Task: estimate the GW (G₀W₀@PBE) result for Li₂InScO₄ (No. 164).
Answer: calculated E_g (direct) 3.870 eV

Q: What does DFT (PBE) give for Heusler TiCo2Mn (Fm-3m)?
A: The second-order elastic constant C12 is 137.6 GPa, the second-order elastic constant C44 is 107.1 GPa, the largest single-site spin moment (m_max) is 3.039 μB, the ν (Hill average) is 0.298, the longitudinal wave speed c_L in a polycrystal is 6.163 km/s and the v_t (polycrystal) is 3.303 km/s.